Computed values

When Ru2Pt [#166] is calculated with DFT (r2SCAN), the elastic shear modulus is 133 GPa and the Young's modulus is 348 GPa. We ran r2SCAN+U on Zn11Fe6Ti6O32 [#146] and found that its elastic shear modulus is 63 GPa and its Young's modulus is 169 GPa. When NdIrIn [#189] is calculated with DFT (r2SCAN), the elastic shear modulus is 36 GPa and the Young's modulus is 98 GPa. We ran DFT (r2SCAN) on PbMg24Zn7O32 [#221] and found that its elastic shear modulus is 108 GPa and its Young's modulus is 265 GPa. We ran DFT (r2SCAN) on FeNi24Ga4Si3 [Pm-3m] and found that its elastic shear modulus is 102 GPa and its Young's modulus is 264 GPa. We ran DFT (r2SCAN) on NaLi2NbSi4O12 [#13] and found that its elastic shear modulus is 52 GPa and its Young's modulus is 128 GPa. We ran DFT (r2SCAN) on BeCN2 [#185] and found that its elastic shear modulus is 122 GPa and its Young's modulus is 305 GPa. We ran DFT (r2SCAN) on NiBe3 [#225] and found that its elastic shear modulus is 88 GPa and its Young's modulus is 222 GPa. We ran DFT (r2SCAN) on Sc4Ru3Ga [Im-3m] and found that its elastic shear modulus is 62 GPa and its Young's modulus is 161 GPa. We ran DFT-PBEsol on scheelite ZrGeO4 and found that its elastic shear modulus is 91 GPa and its Young's modulus is 240 GPa. When ScAl3O6 [#146] is calculated with DFT (r2SCAN), the elastic shear modulus is 127 GPa and the Young's modulus is 322 GPa. When Cu11O3 [#67] is calculated with DFT (r2SCAN), the elastic shear modulus is 12 GPa and the Young's modulus is 35 GPa. We ran r2SCAN+rVV10 on GeSi7C8 [P3m1] and found that its elastic shear modulus is 196 GPa and its Young's modulus is 455 GPa. When Ru8ZnGa23 [#12] is calculated with DFT (r2SCAN), the elastic shear modulus is 61 GPa and the Young's modulus is 156 GPa. We ran r2SCAN+rVV10 on rock-salt SrSe [#225] and found that its elastic shear modulus is 31 GPa and its Young's modulus is 76 GPa. We ran DFT (r2SCAN) on ordered Hf0.5Ti0.5Ru [#123] and found that its elastic shear modulus is 112 GPa and its Young's modulus is 287 GPa. We ran DFT-PBEsol on HfZn [Cmcm] and found that its elastic shear modulus is 65 GPa and its Young's modulus is 165 GPa. We ran DFT (r2SCAN) on double perovskite Ba2MgWO6 [Fm-3m] and found that its elastic shear modulus is 83 GPa and its Young's modulus is 206 GPa. We ran DFT (r2SCAN) on ScTaC2 [#141] and found that its elastic shear modulus is 193 GPa and its Young's modulus is 460 GPa. When Ni6Mo2Sb2O17 [#155] is calculated with r2SCAN+U+rVV10, the elastic shear modulus is 48 GPa and the Young's modulus is 123 GPa. When InAl4 [R-3m] is calculated with DFT (r2SCAN), the elastic shear modulus is 17 GPa and the Young's modulus is 47 GPa. We ran DFT (r2SCAN) on La3Bi2Ga3O12 [#230] and found that its elastic shear modulus is 52 GPa and its Young's modulus is 139 GPa. We ran DFT (r2SCAN) on AcSBr [R-3m] and found that its elastic shear modulus is 17 GPa and its Young's modulus is 43 GPa. We ran DFT (r2SCAN) on Si2O3Se [#46] and found that its elastic shear modulus is 26 GPa and its Young's modulus is 58 GPa. When NASICON-type NaZr2(AsO4)3 is calculated with DFT (r2SCAN), the elastic shear modulus is 41 GPa and the Young's modulus is 106 GPa. We ran DFT (r2SCAN) on Hf4Nb6InSn4C8 [#10] and found that its elastic shear modulus is 63 GPa and its Young's modulus is 158 GPa. We ran r2SCAN+rVV10 on ordered GeTe0.5Se0.5 [#160] and found that its elastic shear modulus is 21 GPa and its Young's modulus is 52 GPa. We ran DFT (r2SCAN) on Zr3CuN [Cmcm] and found that its elastic shear modulus is 75 GPa and its Young's modulus is 193 GPa. When orthorhombic YVO3 is calculated with DFT (r2SCAN), the elastic shear modulus is 92 GPa and the Young's modulus is 239 GPa. When MgAs2N4 [#148] is calculated with DFT (r2SCAN), the elastic shear modulus is 62 GPa and the Young's modulus is 164 GPa. We ran DFT (r2SCAN) on MnCo4Ge6 [#121] and found that its elastic shear modulus is 73 GPa and its Young's modulus is 188 GPa. When MoRh2Pt6 [#162] is calculated with DFT (r2SCAN), the elastic shear modulus is 101 GPa and the Young's modulus is 271 GPa.